First-principles data

When BiZnO3 (R3, rhombohedral) is calculated with r2SCAN, the electron effective mass is 1.20 m₀.
When Pd9InGa2 (P4/mmm, tetragonal) is calculated with r2SCAN, the free-carrier plasma frequency is 4.64 eV, the rms Fermi velocity ⟨v_F²⟩^(1/2) is 3.99 ×10⁵ m/s, the ρλ is 10.8 ×10⁻¹⁶ Ω m², the ω_p,min is 4.35 eV, the maximum Drude plasma frequency is 4.78 eV and the resistivity–mean free path product along the best axis is 10.3 ×10⁻¹⁶ Ω m².